- SnCd4Se5 in I4/mmm, -2% strain applied along the [110] axis: r²SCAN DOS within ~0.2 eV of E_F 0.138 states/eV per atom, strain-induced change in total energy 2.779 meV atom⁻¹, axial stress under uniaxial loading (tensile positive) -2.016 GPa
- In2AlP2As in P-3m1: TM DOS within ~0.2 eV of E_F 0.411 states/eV per atom
- KGeO3 in P4mm: HSE DOS within ~0.2 eV of E_F 0.563 states/eV per atom
- AgB in R-3m: WC DOS within ~0.2 eV of E_F 0.269 states/eV per atom
- ZrY2P3 in I4/mmm, (001) biaxial strain, ε_∥ = +1%, ε_⊥ = 0: HSE DOS within ~0.2 eV of E_F 0.233 states/eV per atom, strain-induced change in total energy 3.578 meV atom⁻¹, mean in-plane normal stress in the tension-positive convention 2.701 GPa
- CuAgCaSi2 in I-4m2, pressure: 4.5 GPa: GGA-PBEsol DOS within ~0.2 eV of E_F 0.270 states/eV per atom
- Heusler FeCo2Ge in Fm-3m: r²SCAN+rVV10 DOS within ~0.2 eV of E_F 0.153 states/eV per atom, average band velocity magnitude at E_F 9.900 10⁵ m/s, spin polarization near the Fermi level 95.23 %, largest single-site spin moment (m_max) 3.138 μ_B
- Al3Rh2Nb in P4/mmm, +2% isotropic strain within the (001) plane: DFT-LDA DOS within ~0.2 eV of E_F 0.409 states/eV per atom, strain-induced change in total energy 9.582 meV atom⁻¹, mean in-plane normal stress in the tension-positive convention 5.482 GPa
- Cu2Co in C2/m: PBEsol+SOC DOS within ~0.2 eV of E_F 1.002 states/eV per atom, largest single-site spin moment (m_max) 1.539 μ_B, largest orbital moment magnitude on any atom 0.100 μ_B
- VWSiGe in Pmm2: HSE DOS within ~0.2 eV of E_F 0.425 states/eV per atom
- RhPtW in P4/nmm: optB88-vdW+SOC DOS within ~0.2 eV of E_F 1.110 states/eV per atom
- In2RhPd in P4/mmm: MGGAC DOS within ~0.2 eV of E_F 0.466 states/eV per atom, average band velocity magnitude at E_F 5.690 10⁵ m/s